Computed values

With GFN1-xTB (tight binding), we obtain for Al₄PAs₂Sb in I4̄2m, No. 121 (remark: without LO-TO splitting) a highest optical phonon frequency at Γ of 416 cm⁻¹.